Compound  Symmetry  Case  Functional  Lattice constant a [Å]  Lattice constant b [Å]  Lattice constant c [Å]  Mean distance from the doped site to its 2 nearest neighbours [Å]  Change in volume per atom [%]
GeSi2O6  C2, No. 5  hydrogen-on-oxygen substitution (site 2 of 3), 4.17% H doping  PBE  8.925  5.008  5.615  1.845  2.018